Calculations on Al3Mn3V2 (Immm, #71) with DFT-r2SCAN yield a mean V Bader volume of 12.6 Å3, a mean Mn Bader volume of 16.3 Å3 and a mean Al Bader volume of 12.1 Å3.
With DFT-r2SCAN, we obtain for Sm2MgGe2 (P4/mbm) a reflectance (λ = 450 nm) of 48 %, a reflectance (λ = 550 nm) of 47 %, a reflectance (λ = 633 nm) of 46 % and a reflectance (λ = 650 nm) of 46 %.
Calculations on KCdSbCl6 (P312) with r2SCAN+rVV10 yield a mean K Bader volume of 21.7 Å3, a mean Cd Bader volume of 15.8 Å3, a mean Sb Bader volume of 18.7 Å3 and a mean Cl Bader volume of 34.2 Å3.
Calculations on Co21Nb2B6 (Fm-3m, #225) with DFT-r2SCAN yield a mean Nb Bader volume of 12.3 Å3, a mean Co Bader volume of 10.3 Å3 and a mean B Bader volume of 7.4 Å3.
With r2SCAN+rVV10, we obtain for Sn2InBiTe5 (Cmc2_1, #36) a 6s-projected electron count per Bi site in the occupied bands of 2.0, a centre of gravity of the occupied Bi 6s states with respect to the top of the valence band of -10.59 eV, a 6p-projected electron count per Bi site in the occupied bands of 2.6, a 5s-projected electron count per In site in the occupied bands of 1.1, a centre of gravity of the occupied In 5s states with respect to the top of the valence band of -5.95 eV and a 5p-projected electron count per In site in the occupied bands of 1.8.
Calculations on RhCo2Nb (P4/mmm, #123) with DFT-r2SCAN yield a shortest Co–Co distance of 2.62 Å and a NN Nb–Rh separation of 2.62 Å.
With r2SCAN with spin–orbit coupling, we obtain for Ti2Pb2Rb2O7 (P-3m1, #164) a VB spin splitting of 0.00 meV, an α (VB spin splitting) of 0.00 eV Å, a SOC-induced conduction-band spin splitting of 0.00 meV and a spin-splitting coefficient αCB of 0.00 eV Å.
Calculations on VPd12Al3 (P4/mmm) with DFT-r2SCAN yield a mean V Bader volume of 9.9 Å3, a mean Pd Bader volume of 16.7 Å3 and a mean Al Bader volume of 7.4 Å3.
With DFT-r2SCAN, we obtain for Zn3Mg5Sr (Cmcm, #63) a reflectance (λ = 450 nm) of 71 %, a reflectance (λ = 550 nm) of 72 %, a reflectance (λ = 633 nm) of 74 % and a reflectance (λ = 650 nm) of 74 %.
Calculations on Fe2TlNaCl8 (C2/m, #12) with r2SCAN+U+rVV10 yield a magnetic moment per atom of 0.0 μ_B/atom.
With DFT-r2SCAN, we obtain for HgTlNa2F8 (P-1, #2) a 6s-projected electron count per Tl site in the occupied bands of 0.7, a centre of gravity of the occupied Tl 6s states with respect to the top of the valence band of -4.74 eV, a 6p-projected electron count per Tl site in the occupied bands of 0.5, a centre of gravity of the occupied Tl 6p states with respect to the top of the valence band of -2.73 eV, a 5d-projected electron count per Hg site in the occupied bands of 9.5 and a centre of gravity of the occupied Hg 5d states with respect to the top of the valence band of -4.82 eV.
With DFT-r2SCAN, we obtain for Ba4CeZr3O12 (Im-3m) a NN Zr–O separation of 2.06 Å, a NN Ce–O separation of 2.20 Å and a NN Ba–O separation of 3.02 Å.
Calculations on SnRhNiY (F-43m, #216) with DFT-r2SCAN yield a N(EF) of 0.51 per eV per atom.
With DFT-r2SCAN, we obtain for La3Pd3Si (C2/m) a plasma frequency ωp of 2.59 eV, a root mean square (RMS) electron velocity on the Fermi surface of 3.04 ×10⁵ m/s, a ρλ of 24.4 ×10⁻¹⁶ Ω m², a smallest principal plasma frequency of 2.01 eV, a maximum plasma frequency of 2.91 eV and a resistivity–mean free path product along the best axis of 18.0 ×10⁻¹⁶ Ω m².
Calculations on PtNiHfSc (F-43m, #216) with DFT-r2SCAN yield a cell volume per atom of 17 A^3/atom.
With DFT-r2SCAN, we obtain for In3AgPd2Mg3 (P-62m, #189) a NN Pd–In separation of 2.76 Å, a NN Ag–In separation of 2.85 Å and a NN Mg–Pd separation of 2.93 Å.